Calculated properties

crystal; space group; case; theory; remark; result
trifluoroacetylacetone (enol) adsorbed on hydroxylated monoclinic ZrO2(-111), with 4.5 bridging OH per nm²; -; non-dissociative adsorption, θ = 0.75 nm⁻²; r²SCAN+rVV10; "at best metastable, as a reacted form is lower in r2SCAN+rVV10; a bond of the surface opens"; "shortest bond from adsorbate O to surface Zr 2.23 Å; shortest bond from adsorbate C to surface O 1.41 Å; largest change in C-C bond length on adsorption 0.135 Å; largest change in C-O bond length on adsorption 0.119 Å; largest change in O-H bond length on adsorption 0.025 Å"
diamond cubic Si; -; (Au_Si–Cᵢ) defect complex, charge 0, spin 3/2, about Cs symmetry, nucleus: Au with 5 Si at 2.48 to 2.64 Å, part of the defect, 3.57 Å from the atom with the most spin; DD-PBE0 on HSE06 geometries; "a state with opposed spins is lower; the ground state is unsure"; net spin on the atom (in its Voronoi cell) 0.280 electrons
surface step SiH₃OC(CH₃)(CHC(CH₃)(O))* → SiH₂OC(CH₃)(CHC(CH₃)(O))* + H* on the Ni(111) surface; -; -; harmonic transition-state theory on r²SCAN+rVV10//rev-vdW-DF2; "the same calculation in rev-vdW-DF2 missed its lab check on barriers; it probably has a faster way to split; no saddle was found on the path; further bonds break past the saddle"; "log10 of the backward rate constant in s⁻¹ (300 °C, per site at unit coverages) -9.1; log10 of the reaction probability per collision from the gas (300 °C) 0.0"
α-cristobalite SiO2(101) with 4.9 single silanols per nm²; -; "reaction Hf-O-H* + GaMe3 → Hf-O-GaMe2* + CH4 (next cycle's ligand exchange; following O-H* + HfCl4 → O-HfCl3* + HCl and then O-HfCl3* + H2O → O-HfCl2(OH)* + HCl and then O-HfCl2(OH)* + H2O → O-HfCl(OH)2* + HCl and then O-HfCl(OH)2* + H2O → O-Hf(OH)3* + HCl; the grafted Hf is bonded to one O and one OH of the surface), 1.63 nm² cell"; RPBE//r²SCAN+rVV10; not checked against measurements; "adsorption energy before reaction (negative if bound) 0.11 eV; reaction energy (from the separated reactants to the separated products) -0.72 eV; reaction energy (from the separated reactants to the separated products, at the best site found) -1.07 eV; reaction energy (from the separated reactants to the adsorbed products, before desorption) -0.66 eV; desorption energy of the gaseous product -0.06 eV"
reaction step from Zn(C₂H₅)* and RuF₅* to Zn(C₂H₅)F* and RuF₄* on the Ru(0001) facet; -; -; harmonic transition-state theory on r²SCAN+rVV10//rev-vdW-DF2; "the same calculation in rev-vdW-DF2 missed its lab check on barriers; further bonds break past the saddle"; "log10 of the forward rate constant in s⁻¹ (200 °C, per site at unit coverages) 12.3; log10 of the forward rate constant in s⁻¹ (300 °C, per site at unit coverages) 12.3; log10 of the forward rate constant in s⁻¹ (400 °C, per site at unit coverages) 12.3; log10 of the backward rate constant in s⁻¹ (300 °C, per site at unit coverages) 8.2"
low-density amorphous structure of InGaZnO₄ at 5.53 grams per cubic centimetre; -; "O atom (bonded to 1 In, 1 Ga and 2 Zn; 2.69 Å from the defect) at an O vacancy holding two H (charge +2; as one H on metal and a hydroxyl; the missing O was bonded to 1 In and 2 Ga; nearest metals Ga at 1.7 Å, In at 2.2 Å, Ga at 2.5 Å, Zn at 3.0 Å and Ga at 3.5 Å)"; LAK on r²SCAN geometries; "such values missed their lab check; a learned potential made the glass"; quadrupole coupling C_Q of ¹⁷O 1.23 MHz
ordered Hf₀.₅Zr₀.₅O₂; Pc, no. 7; (Al_Zr–Hᵢ) defect complex, polar orthorhombic phase, Hf and Zr in alternate (001) planes, charge -2, C1 symmetry, local vibrational mode: the highest of 3; PBEsol at r²SCAN's lattice; -; harmonic wavenumber (96-site cell, one k-point) 1436 cm-1
N vacancy near the Si₃N₄/polar-GaN interfaces; -; interface 1 between GaN (Ga face, (0001)) and amorphous Si₃N₄, 3.7 Å into the Si₃N₄, 3 Si nearest neighbours; DFT-HSE06; "one site in one model; the defect moves or rebonds away from this site"; "net spin moment (charge state -1) 0.00 μB; shortest distance across the vacancy, Si-Si (charge state -1) 2.30 Å"
S-doped Σ3 (112)[11̄0] symmetric tilt grain boundary in bcc Mo; -; substitutional at the most compressed Mo site, one solute per 0.73 nm²; DFT-r2SCAN; this method missed its lab check; segregation energy from a substitutional site in bulk Mo (negative if bound) -0.13 eV
TiN(001)/a-HfO₂/TiN(001) stack with 5.2 extra O atoms per nm²; -; "Hf atom (bonded to 7 O at 2.06 to 2.34 Å and 1 N at 2.75 Å; bonded to the added N; 3.4 Å into the amorphous HfO2 from the electrode's outer plane) at N on O's site (2.1 Å into the amorphous HfO2 from the electrode's outer plane) in a stack"; r²SCAN ΔSCF; "atoms' shifts narrowly missed their lab check; one small model of the interface; the stack has a lower, rebuilt form; the shift's zero is unsure by a few tenths of an eV; the frozen core made Hf's shifts 21% too large in test molecules"; core-level Hf 4f binding-energy shift (relative to the mean line 3 to 5.5 Å from the metal in the amorphous HfO2 without the defect) 0.54 eV
isolated He⁰–Be⁰ atom pair; -; lowest electronic state found, relative to the separated-atom limit; scalar-relativistic MP2; not checked against measurements; "interaction energy (0.6 Å apart) 24.97 eV; interaction energy (0.7 Å apart) 15.18 eV; interaction energy (0.8 Å apart) 9.596 eV; interaction energy (0.9 Å apart) 6.375 eV; interaction energy (1 Å apart) 4.492 eV; interaction energy (1.1 Å apart) 3.364 eV"
one Ti atom filling a single Ru vacancy 2.1 Å beneath the Al/Ru-terminated (110) facet of RuAl; -; -; BEEF-vdW on rescaled rev-vdW-DF2 geometries; the same calculation in rev-vdW-DF2 missed its lab check on pure metals; "substitution energy (Ti taken from solid Ti, Ru returned to solid Ru) -0.88 eV; segregation energy (from the like site 4.2 Å deep, negative if this site is favored) -0.87 eV"